Simulation summary

Crystal & Space group & Case & Method & Energy relative to the unstrained cell [meV/atom] & Mean in-plane stress, positive in tension [GPa] \\
\hline
breithauptite (NiSb) & - & (0001) in-plane biaxial strain of +1% & PET-MAD-S 1.6 (machine-learned potential) & 1.773 & 1.663 \\
Sb$_2$Se$_2$SnTe$_2$ & R$\bar{3}$m & (0001) in-plane biaxial strain of +0.8% & PET-OMat-S (machine-learned potential) & 0.604 & 0.454 \\